Calculated properties

* cubic PtP2(110)/tetragonal Bi2O2Se(103) interface: r²SCAN+rVV10 with HSE06 band edges valence band lineup (PtP2 measured from Bi2O2Se) 0.439 eV, conduction band lineup (PtP2 measured from Bi2O2Se) 1.25 eV
* Fd-3m Ge(110) on P31c Si3N4(10-10): r²SCAN+rVV10 with HSE06 band edges valence band lineup (Ge measured from Si3N4) 2.00 eV, conduction band lineup (Ge measured from Si3N4) -3.47 eV